First-principles data

PBEsol run on amorphous InGaZnO4 slab bearing 6.9 OH per square nanometer of surface, band of the O-H stretch of OH bonded to Ga and In (one mode per cell) at the reacting site after the step O-H* + O-HfCl3* → (O)2HfCl2* + HCl (earlier: HfCl4 binds at O-H and loses Cl as HCl), cell area 1.2 nm² (remark: one small patch, and a learned potential made the glass; the product may have lower forms) finished: mean internuclear distance r of the bonds taking part in the stretch = 0.974 Å
rev-vdW-DF2 run on otherwise clean Si(001)-2×1, band of the antisymmetric Si-H stretch of SiH2 bonded to two Ge (one mode per cell) at the reacting site before the step SiH2* → SiH* + H* (bridging neighbouring atoms of two dimers in one row (Ge and Ge)), 2.4 nm² cell finished: mean internuclear distance r of the bonds taking part in the stretch = 1.503 Å